With non-SCC DFTB (tight binding), we obtain for cubic BN (uniaxially strained by -1% along [110]) a strain energy per atom of 1.355 meV/atom and a σ_uniaxial (tensile > 0) of -6.960 GPa.